r²SCAN molecular dynamics gives a recoil event initiated on the sulfur sublattice of MoS2 (2H phase, CN = 3 (Mo), 150-atom supercell, T = 0 K, r2SCAN+rVV10 lattice parameters, v₀ ∥ [-1 0.24 0.76 0.03], 38° from a bond axis, miss distance 0.9 Å to the S atom 3.0 Å ahead, single MD trajectory, 18.8 eV PKA) a distance of the struck atom from its site (at 39.61 fs) of 2.64 Å, a distance of the struck atom from its site (at 58.82 fs) of 3.42 Å, a distance of the struck atom from its site (at 91.04 fs) of 3.87 Å, a distance of the struck atom from its site (at 134.41 fs) of 3.69 Å, a distance of the struck atom from its site (at 200.41 fs) of 4.20 Å and a distance of the struck atom from its site (at 295.38 fs) of 5.25 Å.